r2SCAN on r2SCAN+rVV10 geometries gives intact adsorbed AlEt3 on (0001)-oriented β-Si3N4 with surface concentrations of 6.0 × 10¹⁴ OH/cm² and 6.0 × 10¹⁴ NH/cm² (areal coverage of 0.67 per square nanometer) (remark: the surface is metastable, as it has a lower form) a shift of the vacuum level by the adsorbate (relative to the adsorbate-free surface) of 0.11 eV.
r2SCAN on r2SCAN+rVV10 geometries predicts that intact adsorbed SiMe3(NHSiMe3) on dimerized Si(100) (2×1) fully covered by OH/H pairs, one per dimer, with the OH groups in line along one side of the row (areal coverage of 0.85 per square nanometer) (remark: the surface is metastable, as it has a lower form) has a shift of the vacuum level by the adsorbate (relative to the adsorbate-free surface) of -0.20 eV.